r²SCAN+rVV10 gives Ba2NdPaAs4 (P2/m, No. 10) an electron DOS mass m$_{de}$ of 0.49 m0, an effective density of states for electrons at T = 300 K of 8.6e+18 per cm³, a ΔE to next CB of 0.06 eV, an effective mass of holes of 0.35 m0, a hole DOS mass m$_{dh}$ of 0.39 m0 and a N$_{V}$ (300 K) of 6.1e+18 per cm³.
r²SCAN+rVV10 gives FrICl6 (R-3m, No. 166) an electron DOS mass m$_{de}$ of 5.0 m0, an effective density of states for electrons at T = 300 K of 2.8e+20 per cm³, a ΔE to next CB of 0.00 eV, an effective mass of holes of 1.4 m0, a hole DOS mass m$_{dh}$ of 2.3 m0 and a N$_{V}$ (300 K) of 8.5e+19 per cm³.
r²SCAN+rVV10 gives Sr$_{6}$AsP$_{3}$ (P2$_{1}$/c, no. 14) an electron DOS mass m$_{de}$ of 0.24 m0, an effective density of states for electrons at T = 300 K of 2.9e+18 per cm³, a ΔE to next CB of 0.44 eV, an effective mass of holes of 3.0 m0, a hole DOS mass m$_{dh}$ of 4.4 m0 and a N$_{V}$ (300 K) of 2.3e+20 per cm³.
DFT (r2SCAN) gives SrCu$_{2}$GeS$_{4}$ (Pmn2$_{1}$, no. 31) an electron DOS mass m$_{de}$ of 0.24 m0, an effective density of states for electrons at T = 300 K of 2.9e+18 per cm³, a ΔE to next CB of 0.71 eV, an effective mass of holes of 1.2 m0, a hole DOS mass m$_{dh}$ of 1.5 m0 and a N$_{V}$ (300 K) of 4.7e+19 per cm³.
r²SCAN+rVV10 gives RbSrAs (P4/nmm, no. 129) an electron DOS mass m$_{de}$ of 0.26 m0, an effective density of states for electrons at T = 300 K of 3.3e+18 per cm³, a ΔE to next CB of 1.04 eV, an effective mass of holes of 1.2 m0, a hole DOS mass m$_{dh}$ of 1.8 m0 and a N$_{V}$ (300 K) of 6.3e+19 per cm³.
r²SCAN+rVV10 gives C$_{12}$H$_{16}$N$_{2}$O$_{5}$ (P$\bar{1}$, no. 2) an electron DOS mass m$_{de}$ of 4.8 m0, an effective density of states for electrons at T = 300 K of 2.6e+20 per cm³, a ΔE to next CB of 0.00 eV, an effective mass of holes of 30 m0, a hole DOS mass m$_{dh}$ of 13 m0 and a N$_{V}$ (300 K) of 1.2e+21 per cm³.
DFT (r2SCAN) gives Na3MnH8 (I-42m, No. 121) an electron DOS mass m$_{de}$ of 1.1 m0, an effective density of states for electrons at T = 300 K of 3e+19 per cm³, a ΔE to next CB of 2.02 eV, an effective mass of holes of 7.6 m0, a hole DOS mass m$_{dh}$ of 15 m0 and a N$_{V}$ (300 K) of 1.5e+21 per cm³.
DFT (r2SCAN) gives SiP2O7 (P21/c) an electron DOS mass m$_{de}$ of 0.50 m0, an effective density of states for electrons at T = 300 K of 8.9e+18 per cm³, a ΔE to next CB of 2.17 eV, an effective mass of holes of 2.5 m0, a hole DOS mass m$_{dh}$ of 3.6 m0 and a N$_{V}$ (300 K) of 1.7e+20 per cm³.
r²SCAN+U predicts that Ba2LuWO6 (R-3m) has an electron DOS mass m$_{de}$ of 1.5 m0, an effective density of states for electrons at T = 300 K of 4.7e+19 per cm³, an energy offset of the next same-spin conduction band of 0.00 eV, an effective mass of holes of 3.2 m0, a hole DOS mass m$_{dh}$ of 6.0 m0 and a N$_{V}$ (300 K) of 3.7e+20 per cm³.
r²SCAN+rVV10 predicts that Cs2HgI4 (P21/m) has an electron DOS mass m$_{de}$ of 0.58 m0, an effective density of states for electrons at T = 300 K of 1.1e+19 per cm³, a ΔE to next CB of 0.37 eV, an effective mass of holes of 0.80 m0, a hole DOS mass m$_{dh}$ of 1.8 m0 and a N$_{V}$ (300 K) of 6.2e+19 per cm³.
DFT (r2SCAN) predicts that Rb$_{3}$NaPb$_{4}$ (Cmcm, no. 63) has an electron DOS mass m$_{de}$ of 0.45 m0, an effective density of states for electrons at T = 300 K of 7.6e+18 per cm³, a ΔE to next CB of 0.00 eV, an effective mass of holes of 0.25 m0, a hole DOS mass m$_{dh}$ of 1.5 m0 and a N$_{V}$ (300 K) of 4.5e+19 per cm³.
DFT (r2SCAN) predicts that RbF$_{3}$ (P2$_{1}$2$_{1}$2$_{1}$, no. 19) has an electron DOS mass m$_{de}$ of 29 m0, an effective density of states for electrons at T = 300 K of 3.9e+21 per cm³, a ΔE to next CB of 0.00 eV, an effective mass of holes of 25 m0, a hole DOS mass m$_{dh}$ of 19 m0 and a N$_{V}$ (300 K) of 2.1e+21 per cm³.
r²SCAN+rVV10 gives C$_{12}$H$_{10}$Hg (P2$_{1}$/c, no. 14) an electron DOS mass m$_{de}$ of 1.4 m0, an effective density of states for electrons at T = 300 K of 4.3e+19 per cm³, a ΔE to next CB of 0.07 eV, an effective mass of holes of 2.3 m0, a hole DOS mass m$_{dh}$ of 4.3 m0 and a N$_{V}$ (300 K) of 2.2e+20 per cm³.
r²SCAN+U predicts that CsFeBP3O11 (Pnma) has an electron DOS mass m$_{de}$ of 15 m0, an effective density of states for electrons at T = 300 K of 1.4e+21 per cm³, an energy offset of the next same-spin conduction band of 0.00 eV, an effective mass of holes of 5.0 m0, a hole DOS mass m$_{dh}$ of 6.9 m0 and a N$_{V}$ (300 K) of 4.5e+20 per cm³.
r²SCAN+rVV10 gives C$_{13}$H$_{16}$O$_{4}$ (P$\bar{1}$, no. 2) an electron DOS mass m$_{de}$ of 11 m0, an effective density of states for electrons at T = 300 K of 9.8e+20 per cm³, a ΔE to next CB of 0.00 eV, an effective mass of holes of 3.3 m0, a hole DOS mass m$_{dh}$ of 5.5 m0 and a N$_{V}$ (300 K) of 3.2e+20 per cm³.
r²SCAN+rVV10 predicts that C4SBr4 (Pc) has an electron DOS mass m$_{de}$ of 1.6 m0, an effective density of states for electrons at T = 300 K of 5e+19 per cm³, a ΔE to next CB of 0.15 eV, an effective mass of holes of 6.0 m0, a hole DOS mass m$_{dh}$ of 11 m0 and a N$_{V}$ (300 K) of 8.7e+20 per cm³.
r²SCAN+rVV10 predicts that C$_{10}$H$_{11}$F$_{4}$N$_{3}$O$_{6}$ (C2, no. 5) has an electron DOS mass m$_{de}$ of 10 m0, an effective density of states for electrons at T = 300 K of 8.1e+20 per cm³, a ΔE to next CB of 0.03 eV, an effective mass of holes of 12 m0, a hole DOS mass m$_{dh}$ of 9.0 m0 and a N$_{V}$ (300 K) of 6.7e+20 per cm³.
DFT (r2SCAN) predicts that ScAuPb (F-43m) has an electron DOS mass m$_{de}$ of 1.7 m0, an effective density of states for electrons at T = 300 K of 5.4e+19 per cm³, a ΔE to next CB of 1.10 eV, an effective mass of holes of 0.47 m0, a hole DOS mass m$_{dh}$ of 1.6 m0 and a N$_{V}$ (300 K) of 5.3e+19 per cm³.
r²SCAN+rVV10 gives KAuS2 (P4/mbm) an electron DOS mass m$_{de}$ of 3.0 m0, an effective density of states for electrons at T = 300 K of 1.3e+20 per cm³, a ΔE to next CB of 0.00 eV, an effective mass of holes of 2.0 m0, a hole DOS mass m$_{dh}$ of 2.1 m0 and a N$_{V}$ (300 K) of 7.8e+19 per cm³.
r²SCAN+rVV10 predicts that Rb$_{6}$HCl$_{5}$ (C2/m, no. 12) has an electron DOS mass m$_{de}$ of 1.0 m0, an effective density of states for electrons at T = 300 K of 2.6e+19 per cm³, a ΔE to next CB of 0.92 eV, an effective mass of holes of 35 m0, a hole DOS mass m$_{dh}$ of 19 m0 and a N$_{V}$ (300 K) of 2e+21 per cm³.
DFT (r2SCAN) predicts that SrGaTaO5 (C2/c) has an electron DOS mass m$_{de}$ of 0.84 m0, an effective density of states for electrons at T = 300 K of 1.9e+19 per cm³, a ΔE to next CB of 0.30 eV, an effective mass of holes of 3.1 m0, a hole DOS mass m$_{dh}$ of 5.5 m0 and a N$_{V}$ (300 K) of 3.2e+20 per cm³.
r²SCAN+rVV10 predicts that C$_{12}$H$_{10}$BrN$_{3}$O$_{2}$S (P$\bar{1}$, no. 2) has an electron DOS mass m$_{de}$ of 5.4 m0, an effective density of states for electrons at T = 300 K of 3.1e+20 per cm³, a ΔE to next CB of 0.02 eV, an effective mass of holes of 3.9 m0, a hole DOS mass m$_{dh}$ of 5.1 m0 and a N$_{V}$ (300 K) of 2.9e+20 per cm³.
r²SCAN+rVV10 predicts that BaSrCa$_{2}$Cl$_{8}$ (P2/m, no. 10) has an electron DOS mass m$_{de}$ of 0.64 m0, an effective density of states for electrons at T = 300 K of 1.3e+19 per cm³, a ΔE to next CB of 0.25 eV, an effective mass of holes of 5.1 m0, a hole DOS mass m$_{dh}$ of 5.1 m0 and a N$_{V}$ (300 K) of 2.9e+20 per cm³.
DFT (r2SCAN) predicts that Hf$_{2}$ON$_{2}$ (P1, no. 1) has an electron DOS mass m$_{de}$ of 0.67 m0, an effective density of states for electrons at T = 300 K of 1.4e+19 per cm³, a ΔE to next CB of 0.68 eV, an effective mass of holes of 2.3 m0, a hole DOS mass m$_{dh}$ of 3.5 m0 and a N$_{V}$ (300 K) of 1.7e+20 per cm³.
r²SCAN+U gives Sr2Fe(CO3)F5 (P21/c) an electron DOS mass m$_{de}$ of 40 m0, an effective density of states for electrons at T = 300 K of 6.4e+21 per cm³, an energy offset of the next same-spin conduction band of 0.00 eV, an effective mass of holes of 9.6 m0, a hole DOS mass m$_{dh}$ of 8.8 m0 and a N$_{V}$ (300 K) of 6.5e+20 per cm³.
r²SCAN+rVV10 gives K$_{2}$CaMgP$_{2}$ (Ibam, no. 72) an electron DOS mass m$_{de}$ of 0.29 m0, an effective density of states for electrons at T = 300 K of 4e+18 per cm³, a ΔE to next CB of 0.51 eV, an effective mass of holes of 1.6 m0, a hole DOS mass m$_{dh}$ of 3.1 m0 and a N$_{V}$ (300 K) of 1.4e+20 per cm³.
DFT (r2SCAN) predicts that Si (I-43m) has an electron DOS mass m$_{de}$ of 3.0 m0, an effective density of states for electrons at T = 300 K of 1.3e+20 per cm³, a ΔE to next CB of 0.00 eV, an effective mass of holes of 0.56 m0, a hole DOS mass m$_{dh}$ of 3.0 m0 and a N$_{V}$ (300 K) of 1.3e+20 per cm³. When Si (phase not stated) is measured, the hole mass is 0.16 m_e (smallest effective mass).
r²SCAN+U gives LiSm$_{2}$FeO$_{6}$ (R$\bar{3}$, no. 148) an electron DOS mass m$_{de}$ of 4.7 m0, an effective density of states for electrons at T = 300 K of 2.6e+20 per cm³, an energy offset of the next same-spin conduction band of 0.09 eV, an effective mass of holes of 1.6 m0, a hole DOS mass m$_{dh}$ of 2.0 m0 and a N$_{V}$ (300 K) of 7e+19 per cm³.
r²SCAN+rVV10 predicts that KPbAlCl$_{6}$ (P312, no. 149) has an electron DOS mass m$_{de}$ of 1.5 m0, an effective density of states for electrons at T = 300 K of 4.4e+19 per cm³, a ΔE to next CB of 1.08 eV, an effective mass of holes of 7.4 m0, a hole DOS mass m$_{dh}$ of 11 m0 and a N$_{V}$ (300 K) of 9.3e+20 per cm³.
DFT (r2SCAN) gives KAcHfO$_{4}$ (I4mm, no. 107) an electron DOS mass m$_{de}$ of 1.8 m0, an effective density of states for electrons at T = 300 K of 5.8e+19 per cm³, a ΔE to next CB of 0.00 eV, an effective mass of holes of 3.1 m0, a hole DOS mass m$_{dh}$ of 8.5 m0 and a N$_{V}$ (300 K) of 6.2e+20 per cm³.
r²SCAN+rVV10 predicts that Rb$_{2}$MgNp$_{2}$Se$_{6}$ (C2/m, no. 12) has an electron DOS mass m$_{de}$ of 25 m0, an effective density of states for electrons at T = 300 K of 3.1e+21 per cm³, an energy offset of the next same-spin conduction band of 0.00 eV, an effective mass of holes of 4.0 m0, a hole DOS mass m$_{dh}$ of 7.4 m0 and a N$_{V}$ (300 K) of 5.1e+20 per cm³.
DFT (r2SCAN) predicts that LaCuW$_{2}$O$_{8}$ (P$\bar{1}$, no. 2) has an electron DOS mass m$_{de}$ of 6.1 m0, an effective density of states for electrons at T = 300 K of 3.8e+20 per cm³, a ΔE to next CB of 0.24 eV, an effective mass of holes of 4.7 m0, a hole DOS mass m$_{dh}$ of 7.1 m0 and a N$_{V}$ (300 K) of 4.7e+20 per cm³.